DFT results

SrMgTe2 in P-3m1; r2SCAN meta-GGA; electronic permittivity by r2SCAN: 6.52
AlCaGaN4Si in #144; r2SCAN meta-GGA; electronic permittivity by r2SCAN: 4.79
LiO4PtRh in #10; r2SCAN meta-GGA; electronic permittivity by r2SCAN: 6.40
Bi5Cl4I4La3O8 in #99; r2SCAN meta-GGA; electronic permittivity by r2SCAN: 5.86
Ca3AlAs3 in Pnma; r2SCAN meta-GGA; electronic permittivity by r2SCAN: 8.48
LiBaF3 (lithium barium fluoride) in #221; r2SCAN meta-GGA; electronic permittivity by r2SCAN: 2.50
CaHgO14Ta3Tl3 in #166; r2SCAN meta-GGA; electronic permittivity by r2SCAN: 6.04
Ag8Ba3S16Si4Sr in #16; r2SCAN meta-GGA; electronic permittivity by r2SCAN: 5.76
Mo2Nb3O14Rb in #166; r2SCAN meta-GGA; electronic permittivity by r2SCAN: 3.95
BaCaCs4H8 in #129; r2SCAN meta-GGA; electronic permittivity by r2SCAN: 3.15
MgIn2S4 (magnesium indium sulfide) in #62; r2SCAN meta-GGA; electronic permittivity by r2SCAN: 5.78
BaO40Pb9W10 in #82; r2SCAN meta-GGA; electronic permittivity by r2SCAN: 4.41
CsMoNaO4 in #216; r2SCAN meta-GGA; electronic permittivity by r2SCAN: 2.17
PSeSi in #52; r2SCAN meta-GGA; electronic permittivity by r2SCAN: 7.08
CdMg9O20Zn10 in #6; r2SCAN meta-GGA; electronic permittivity by r2SCAN: 3.51
Lu2O2(CO3) (lutetium oxycarbonate) in #63; r2SCAN meta-GGA; electronic permittivity by r2SCAN: 3.55
O3SbSr in #14; r2SCAN meta-GGA; electronic permittivity by r2SCAN: 5.40
LiSr2SiB3O9 in P63/m; r2SCAN meta-GGA; electronic permittivity by r2SCAN: 3.11
B3Be2Cu3Te8 in #7; r2SCAN meta-GGA; electronic permittivity by r2SCAN: 9.48
Hf2LuN5Zr in #63; r2SCAN meta-GGA; electronic permittivity by r2SCAN: 9.55
K2ScSbSe4 in R-3m; r2SCAN meta-GGA; electronic permittivity by r2SCAN: 7.55
Ca3MgTe4 in #166; r2SCAN meta-GGA; electronic permittivity by r2SCAN: 6.28
Be3BN3 in P63mc; r2SCAN meta-GGA; electronic permittivity by r2SCAN: 4.41
zircon-type thorium germanate; r2SCAN meta-GGA; electronic permittivity by r2SCAN: 3.73
CdI in #164; r2SCAN meta-GGA; electronic permittivity by r2SCAN: 5.17
Ba5H18K2Mg3 in #166; r2SCAN meta-GGA; electronic permittivity by r2SCAN: 3.90
Ca3O12Te2Zn3 in #230; r2SCAN meta-GGA; electronic permittivity by r2SCAN: 3.63
Ca3WO6 (tricalcium tungstate) in #148; r2SCAN meta-GGA; electronic permittivity by r2SCAN: 3.72
InSe6Y3 in #36; r2SCAN meta-GGA; electronic permittivity by r2SCAN: 7.12
CdSe3Zn2 in #9; r2SCAN meta-GGA; electronic permittivity by r2SCAN: 6.47
Ba2S6TiZr in #7; r2SCAN meta-GGA; electronic permittivity by r2SCAN: 10.62
Cu3OPSe3 in #8; r2SCAN meta-GGA; electronic permittivity by r2SCAN: 9.00